Computed values

| Formula | Case | Method | Remark | Mean energy of the second-lowest majority-spin Ce f level in the conduction band (above the valence band edge) [eV] | Bottom of the second-lowest majority-spin Ce f level in the conduction band (above the valence band edge) [eV] | Top of the second-lowest majority-spin Ce f level in the conduction band (above the valence band edge) [eV] | Filling of the second-lowest majority-spin Ce f level in the conduction band [%] | Share on Ce of the second-lowest majority-spin Ce f level in the conduction band [%] |
|---|---|---|---|---|---|---|---|---|
| InGaZnO4 (R3m) with Ce on 25% of the Ga sites (3.1×10²¹ cm⁻³) | crystal with Ga and Zn in separate layers, periodic array of neutral dopants, at the undoped r2SCAN lattice, no spin-orbit coupling | TASK on r2SCAN geometries | not checked against measurements; dopant states pin the Fermi level, so the carrier count is an estimate | 4.26 | 3.74 | 5.07 | 0.0 | 93 |
| β-Ga2O3 (C2/m) with Ce on 2.5% of the Ga sites (9.5×10²⁰ cm⁻³) | periodic array of neutral dopants, site beside 6 O, at the undoped r2SCAN lattice, no spin-orbit coupling | LAK on r2SCAN geometries | not checked against measurements; dopant states pin the Fermi level, so the carrier count is an estimate | 5.39 | 5.19 | 5.56 | 0.0 | 88 |